At the PBEsol level, a (11-20)-oriented Ti2VCN2 surface (P3m1) (4.4 Å thick) shows a surface energy γ of 3.22 J m-2.
According to PBEsol+D3(BJ), a (100)-oriented KLiZnS2 surface (I-4m2) (7.8 Å thick) (remark: doubtful: it includes the strain energy of another functional's geometry) has a surface energy γ of 0.76 J m-2.